- CaLa3Rh [Pm-3m, No. 221]: r2SCAN meta-GGA position of the reflectivity dip 390 nm, reflectance at the local minimum of the reflection spectrum 38 %
- TlRu(PO4)2 [R-3, No. 148]: r2SCAN meta-GGA ab-plane hole mass 2.3 m₀, hole effective mass along [001] 3.5 m₀
- LaMnC [P4/nmm, No. 129]: r2SCAN+rVV10 PDOS(EF) of lanthanum 5d orbitals per eV per atom of La 0.93, PDOS(EF) of lanthanum 4f orbitals per eV per atom of La 0.10, PDOS(EF) of manganese 3d orbitals per eV per atom of Mn 0.66, PDOS(EF) of carbon 2p orbitals per eV per atom of C 0.10
- BaMgPt2Si2 [P-3m1, No. 164]: r2SCAN meta-GGA optical reflectivity R at 450 nm 37 %, optical reflectivity R at 550 nm 50 %, optical reflectivity R at 633 nm 59 %, optical reflectivity R at 650 nm 60 %
- Li2MoO3 [C2/m, No. 12]: r2SCAN+U mean atoms-in-molecules (AIM) basin volume for Li 3.0 Å^3, mean atoms-in-molecules (AIM) basin volume for Mo 10.3 Å^3, mean atoms-in-molecules (AIM) basin volume for O 13.3 Å^3
- Cs3Mn4P12O36 [Cm, No. 8]: r2SCAN+U Bader partial charge averaged over Cs sites 0.93 e, Bader partial charge averaged over Mn sites 1.74 e, Bader partial charge averaged over P sites 3.87 e, Bader partial charge averaged over O sites -1.56 e
- Ca2Pt3AuSn4 [P-4m2, No. 115]: r2SCAN meta-GGA real part ε1 of the complex permittivity for 633 nm light -8.9, imaginary part of the dielectric function at 633 nm 15
- Pd3Ag2Ga8 [P2/m]: r2SCAN meta-GGA lightness in the CIE L*a*b* color space 86, a* (CIELAB colour) -1, b* coordinate in CIELAB colour space 1, CIE 1976 a,b chroma 1
- Sc3NbAl8 [R3m]: r2SCAN meta-GGA Bader partial charge averaged over Sc sites 1.37 e, Bader partial charge averaged over Nb sites 0.15 e, Bader partial charge averaged over Al sites -0.53 e
- SrPdPtGa2 [P4/nmm, No. 129]: r2SCAN meta-GGA Pd 4d electron count per atom (filled states) 9.4, band center ε_4d − EF of occupied Pd states -3.35 eV, Pt 5d electron count per atom (filled states) 9.1, band center ε_5d − EF of occupied Pt states -3.53 eV, Ga 4s electron count per atom (filled states) 1.3, band center ε_4s − EF of occupied Ga states -6.57 eV
- SrZrO3 [Cmcm, No. 63]: GW (G0W0 from r2SCAN) calculated VBM–CBM gap 5.7 eV
- Mg4Ag2Zn2Ga [P-1, No. 2]: r2SCAN meta-GGA imaginary part of the interband dielectric function at 0.5 eV 104, imaginary part of the interband dielectric function at 0.75 eV 87, imaginary part of the interband dielectric function at 1 eV 58, imaginary part of the interband dielectric function at 1.25 eV 51, imaginary part of the interband dielectric function at 1.5 eV 45, imaginary part of the interband dielectric function at 2 eV 25
- Cu2PtSi [Immm, No. 71]: r2SCAN meta-GGA optical reflectivity R at 450 nm 55 %, optical reflectivity R at 550 nm 57 %, optical reflectivity R at 633 nm 59 %, optical reflectivity R at 650 nm 59 %
- ZrNb2Te6 [C2/m, No. 12]: r2SCAN+rVV10 mean atoms-in-molecules (AIM) basin volume for Zr 15.0 Å^3, mean atoms-in-molecules (AIM) basin volume for Nb 15.8 Å^3, mean atoms-in-molecules (AIM) basin volume for Te 34.3 Å^3
- CaNi2Cu10 [Fmmm, No. 69]: r2SCAN meta-GGA unscreened Drude ħω_p 4.80 eV, lowest of the three principal unscreened plasma energies 4.69 eV, lowest volume plasmon energy Ep 8.23 eV, −ε1/ε2 at 633 nm 0.65, solar absorptance αs (opaque) 31 %, VLT (10 nm film) 28 %
- Cs3Sm2BiTe6 [C2/m]: r2SCAN+rVV10 (remark: 4f levels left out) energy above hull (E_hull) 5 meV/atom, density 5.75 g/cm3, ΔHf (incl. SOC) -1.335 eV per atom
- Mn3PaO8 [C2/m, No. 12]: r2SCAN+U total spin magnetic moment with spin-orbit coupling 10.00 μB per formula unit
- SrYAu2Ge2 [P-3m1, No. 164]: r2SCAN meta-GGA DOS at the Fermi level 0.68 per eV per atom
- Hf2Mn3Ni [R-3m, No. 166]: r2SCAN meta-GGA average spin moment ms per Mn site including the moments it induces 2.58 μ_B
- Ba3NiRu2O9 [P-3m1]: r2SCAN+U shifted to the HSE06 gap calculated absorption edge offset above Eg 0.18 eV, direct absorption onset at α = 10 μm⁻¹ 2.76 eV, α_direct at λ = 589 nm 0.00 per μm, theoretical maximum power conversion efficiency of a 0.5 μm thick solar cell from direct absorption 9.2 %
- BeSc6Br10 [P-1, No. 2]: HSE06 hybrid DFT calculated direct gap Eg^dir 0.61 eV
- Ta5Nb5Rh2 [C2/m]: r2SCAN meta-GGA Ta 5d electron count per atom (filled states) 4.0, band center ε_5d − EF of occupied Ta states -2.03 eV, Nb 4d electron count per atom (filled states) 4.2, band center ε_4d − EF of occupied Nb states -2.12 eV, Rh 4d electron count per atom (filled states) 8.2, band center ε_4d − EF of occupied Rh states -3.38 eV
- Na6VBr6Cl2 [Fm-3m, No. 225]: r2SCAN+U+rVV10 electron DOS mass mde 2.5 m₀, electron effective density of states (Nc) at room temperature 9.7e+19 per cm³, energy offset of the next same-spin conduction band 0.09 eV, effective mass (holes) 20 m₀, effective hole mass for density of states calculations 11 m₀, NV (300 K) 9e+20 per cm³
- zircon-type EuCrO4: r2SCAN meta-GGA rigidity modulus 33.9 GPa, elastic modulus 90.4 GPa, Poisson ratio 0.33, density 5.20 g/cm3, incompressibility K 89.4 GPa, universal anisotropy 5.0